Formula  Case  Functional  Remark  P-31 A_iso for the atom with the most unpaired spin in the +1 charge state [MHz]
P on Si's site with added H near the interface of nitrided SiO2 on the polar faces of 4H-SiC  interface 1 of nitrided SiO2 on Si-face 4H-SiC (0001), 0.7 Å into the 4H-SiC  HSE06  one site in one model; its depth differs with its charge; this method missed its lab check  1346.8